Simulation summary

compound	case	functional	remark	bond length Cl-Co (to the surface) [Å]	height above the adsorbate-free surface's top heavy atom [Å]
bare Co(0001) surface	Cl atom (bonded to 3 Co of the surface; one of 3 alike) of the adsorbed product of the step MoCl3* → MoCl2* + Cl* (earlier: MoCl5 dissociates at its bond to Cl, then the fragment gives Cl to the face), surface coverage 1.19 nm⁻²	r2SCAN+rVV10	the product may have lower forms	2.34	1.9